## Ga15MoN16 [Cm, #8]
DFT (r2SCAN) results
E_form: -0.54 eV atom⁻¹

## PbBiMn2AlO8 [Cm]
r2SCAN+U+rVV10 results
density ρ: 6.95 g/cc
signed distance to the hull of all other phases (positive above): 41 meV per atom

## Mg7Fe2O9 [Fm-3m], temperature: 1600
PET-OMat results
difference between the highest and lowest coefficients of linear thermal expansion along the lattice axes over 300–1600 K, from molecular dynamics with a universal machine-learning interatomic potential: 0.0 ×10⁻⁶ K⁻¹

## Y7Al8ThO24 [Pm, #6]
DFT (r2SCAN) results
density ρ: 5.86 g/cc
signed distance to the hull of all other phases (positive above): 74 meV per atom
cohesion energy: 6.86 eV atom⁻¹